Computed values

DFT-PBEsol predicts that FeCoC (No. 10) (periodic 1/1 multilayer) has a mean bond length at the Co site for 3-fold coordination of 1.878 Å and a mean bond length at the Fe site for 3-fold coordination of 1.899 Å.